Computed values

Task: estimate the optB88-vdW result for a neutral In vacancy (site 1 of 3) in Ga1 In6 N8 Sc1 (C2/m) (32-atom cell).
Answer: calculated max. energy gap near EF 0.518 eV and calculated E_LUMO − E_HOMO 0.000 eV

Q: What does r²SCAN give for a (112̄0)-cut slab of Au1 Fe1 Pt2 (about 8 Å thick, with Cu for the outermost Au)?
A: The net magnetic moment μ is 1.00 μB/atom.

Task: estimate the PBEsol result for the Al1 Pd5 Zn4 (1 1 0) surface (P4/mmm) (8.8 Å film).
Answer: specific surface energy 1.34 J/m2

Q: What does PBEsol give for Hf3 Rh2 Ta1 (P4/mmm)?
A: The electronic density of states near the Fermi level (within about 0.2 eV) is 0.653 states/eV per atom.

Task: estimate the PBEsol result for the (11-20) surface of MgSn4Te5 (R-3m) (8.8 Å film).
Answer: ionisation energy 4.74 eV

Q: What does LDA give for the (110) surface of AuAgIn (I4mm) (9.0 Å film) (remark: doubtful)?
A: The electronic density of states near the Fermi level (within about 0.2 eV) is 0.281 states/eV per atom.

Q: What does r²SCAN give for a sheet of In6Ga2TeSe7 (remark: doubtful)?
A: The ionisation energy is 6.02 eV.

Q: What does r²SCAN give for the Ba1 N3 W1 (0 1 0) surface (C2/m) (7.7 Å film)?
A: The calculated band gap is 1.18 eV.

Q: What does r²SCAN give for the Ag1 Ti2 (1 0 0) surface (I4/mmm) (4.4 Å film)?
A: The calculated band gap is 0.00 eV.

Task: estimate the LDA result for the (110) surface of MnFe2Ga (Fm-3m) (7.9 Å film) (remark: not the ground state).
Answer: work function Φ 4.86 eV

Task: estimate the PET-MAD-S 1.6 (machine-learned potential) result for Cs2 Li2 S1 Se1 (P1̄).
Answer: mean atomic volume 37.1 Å³ per atom

Task: estimate the PBEsol result for the Ca1 S2 Sn1 (0 0 1) surface (P4/nmm) (11.4 Å film).
Answer: specific surface energy 0.18 J/m2